HSEsol run on Rh4CoNi5 [C2/m], (110) surface, 10.5 Å film finished: largest atomic spin magnetic moment = 2.343 Bohr magnetons
DFT-LDA run on Zr6C3N2 [C2/m] finished: DOS near EF (about ±0.4 eV) = 0.308 states/eV per atom